Crystal, Case, Method, Remark, ⟨d(S–Ga)⟩ over 3 Ga neighbors of the defect S [Å]
wurtzite gallium nitride, "vacancy-S pair (V_Ga–S_N), charge state +1, C_3v symmetry", PBEsol at r²SCAN's lattice, the ground state's spin is unsure, 2.314